Computed values

Pt(PF3)3 + Si2H6 → Pt(SiH3)2(PF3)3 (gas phase, oxidative addition) by ωB97X-D3(BJ) (remark: the path may end in a higher isomer of the product) → Pt Hirshfeld charge (product) 0.05 e
PtCl2(CO) + NH3 → PtH(NH2)Cl2(CO) (gas phase, oxidative addition) by ωB97X-D3(BJ) → Pt Hirshfeld charge (product) 0.49 e
gas-phase oxidative addition Pt(acac)2 + SiH4 → PtH(SiH3)(acac)2, acac: acetylacetonate by ωB97X-D3(BJ) → Pt Hirshfeld charge (product) 0.47 e
the gas-phase oxidative addition Pt(CH3)2 + NH3 → PtH(CH3)2(NH2) by ωB97X-D3(BJ) (remark: a species has a lower, rearranged form) → Pt Hirshfeld charge (product) 0.42 e